Calculated properties

Within r²SCAN, a Na interstitial defect paired with a C-on-Si substitution (Na_i–C_Si) in alpha-quartz O2Si (space group P3221) (charge +1, C1 symmetry, local vibrational mode: the 4th highest of 5, in a phonon gap) (remark: its lab check passed, but had no case like this) is found to have a Δω_harm (¹²C→¹³C at defect C) of -14.4 1/cm.